First-principles data

According to LDA, Mn3PdNi4 [Cmmm] (remark: doubtful) has a density of states within about 0.2 eV of the Fermi level of 0.873 states/eV per atom and a spin polarisation near the Fermi level of 27.96 %.
At the PET-OMat-S (machine-learned potential) level, Zr6TiN7 [R-3m] shows a lowest optical phonon at the zone centre (negative if imaginary) of 78.13 cm⁻¹.
According to PET-MAD-S 1.6 (machine-learned potential), ThPt$_2$Si$_2$ [No. 139] (-2.4% biaxial strain in the (100) plane) (remark: without LO-TO splitting) has a highest zone-center phonon frequency of 465 cm-1.
At the r2SCAN+rVV10 level, TiTa$_7$Al$_2$C$_6$ [No. 156] (-1.5% biaxial strain in the (0001) plane) shows a density of states within about 0.4 eV of the Fermi level of 0.244 states/eV per atom.
At the GGA-PBEsol level, Ge$_7$Si$_5$ [No. 8] (-3.6% biaxial strain in the (001) plane, other dimensions held) shows a mean distance to the nearest neighbour of 2.330 Å, a shortest distance from Ge to its first shell of neighbours of 2.336 Å and a longest distance from Ge to its first shell of neighbours of 2.416 Å.
According to PBE0@PBE, cubic perovskite YAlO3 [Pm-3m] has a computed band gap of 5.38 eV.
At the GGA-PBEsol level, ZrGe$_3$O$_8$ [No. 71] shows a computed smallest direct gap of 1.579 eV.
At the SevenNet-l3i5 (machine-learned potential) level, a 2D slab of GaTe (+6% uniaxial strain in its plane, at right angles to a shortest lattice vector, other dimensions held) shows an energy relative to the unstrained cell of 18.85 meV/atom and a uniaxial stress, positive in tension of 2.649 N/m.